DFT results

When rock-salt MgO with 1 Be for Mg in 16 formula units ((111) film at -2% biaxial strain, space group Cm) is calculated with DFT-LDA (remark: not checked against measurements), the strain energy E_strain relative to the zero-stress cell is 15.7 meV per formula unit and the mean in-plane stress (positive for tension) is -8.0 GPa. We ran RPBE//r2SCAN+rVV10 on β-Si3N4(10-10) after 1.5 exchange reactions per nm² on the bare surface, each replacing 2 N with 3 O (simulation cell with a 1.32 nm² cross-section parallel to the surface) (remark: a rebuilt layer, which a real surface needn't reach) and found that its vacuum level shift relative to the unmodified surface, referenced to the electrostatic potential deep in the slab is -0.34 eV. We ran r²SCAN on polar orthorhombic (Pca21) Hf0.5Zr0.5O2 with Ti on 6.25% of the cation sites (stress-free, one quasi-random Hf15Zr15Ti2O64 cell, uniform polarization reversal with the polar and spacer layers swapping roles) (remark: not checked against measurements; another path to the same state is lower) and found that its switching barrier E_b is 47.3 meV per formula unit. We ran r²SCAN on a free-standing 0.62 nm thick (111) film of Cu (Fm-3m) (3-atomic-layer slab, ordered N adsorption on the top side at a coverage of 9 × 10¹⁴ atoms/cm²) (remark: the adsorbed layer is unstable against desorbing as molecules) and found that its geometry-optimised interlayer separation (layers 1 and 2 from the top) is 2.094 Å and its geometry-optimised interlayer separation (layers 2 and 3 from the top) is 2.032 Å. We ran harmonic transition-state theory on RPBE//rev-vdW-DF2 on the reaction cyclo[C(CCO)CCHCHCH]* → cyclo[C(C)CCHCHCH]* + CO* on Rh(211) and found that its log10(k_1/s⁻¹), forward step, T = 200 °C is 9.5, its log10(k_1/s⁻¹), forward step, T = 300 °C is 10.1, its log10(k_1/s⁻¹), forward step, T = 400 °C is 10.6 and its common logarithm of the rate constant of the back reaction in s⁻¹ per site, at 300 °C and unit coverages is 1.6. We ran HISS on Hg incorporated on the Zr sublattice (Hg_Zr) in monoclinic ZrO2 (spin magnetic moments of 1 and 0 μB in charge states +1 and 0, respectively, metastable in charge state +1) (remark: such values missed their lab check) and found that its vertical luminescence energy for conduction-band electron capture, initial defect charge +1 is 3.68 eV and its vertical optical ionization energy, electron to the conduction band, initial charge state 0 is 5.80 eV. When Li2IrIn (F-43m) (r2SCAN-optimized geometry) is calculated with r2SCAN+SOC, the ρ₀λ product (constant mean free path approximation) is 11.8 ×10⁻¹⁶ Ω m². When the reaction [C6H5S]* + MoCl5 → Cl* + [C6H5S]MoCl4 at a full inhibitor layer of benzenethiol (bound by PhSH + OH* → C6H5S* + H2O; 2.7 per nm²), less one molecule per cell, on OH-terminated amorphous Al2O3 (7.2 OH nm⁻²) (A = 1.11 nm², P = 10 Pa) is calculated with transition-state theory on rev-vdW-DF2//r2SCAN+rVV10 (remark: not checked against measurements; an unconfirmed saddle; one patch of a glass that a learned potential made; the slab has a lower form; with estimated vibrations), the log10 of the site-normalized net reaction rate in s⁻¹ at 250 °C, with competing channels neglected is 4.1, the log10 of the site-normalized net reaction rate in s⁻¹ at 400 °C, with competing channels neglected is 3.5 and the log10 of the site-normalized net reaction rate in s⁻¹ at 550 °C, with competing channels neglected is 2.6. When one N2 molecule in PSG with a 1:8 P:Si atomic ratio (modeled as Si32P4O74) (lowest-energy solute site in one amorphous cell, centred 2.99 Å from the nearest atom of the solute-free host, minimum solute–host separation r(N–O) = 2.92 Å) is calculated with rev-vdW-DF2 on r2SCAN+rVV10 geometries (remark: not checked against measurements; the glass is a bond-switching model), the E(host + dissolved gas) − E(host) − E(free gas) is -0.18 eV. We ran PBE0-D3(BJ) on the gas-phase reaction Si(OtBu)4 + H2S → Si(OtBu)3(SH) + tBuOH (remark: not checked against measurements) and found that its reaction enthalpy at 298 K is 54.3 kJ mol⁻¹ and its reaction entropy at a temperature of 298 K and a pressure of 1 bar is 52 J/(mol K). We ran r²SCAN on a Zn atom (bonded to 5 O at 1.98 to 2.38 Å) in amorphous oxide with a metal composition of In:Ga:Zn = 5:1:6 (defect-free quenched configuration #1) (remark: such values missed their lab check; a learned potential made the glass) and found that its QCC C_Q for Zn-67 is 18.4 MHz and its quadrupole asymmetry parameter η is 0.28. We ran GGA-PBEsol on grain-boundary Si in bcc Mo, S3 (111)[1-10] symmetric tilt boundary (solute concentration at the boundary of 1 atom/0.69 nm²) (remark: only its sign in r2SCAN was checked against measurements) and found that its change in Griffith work of interfacial separation per solute atom (Rice-Wang, negative if embrittling), solute at the energetically preferred site on either fracture surface is -0.29 eV.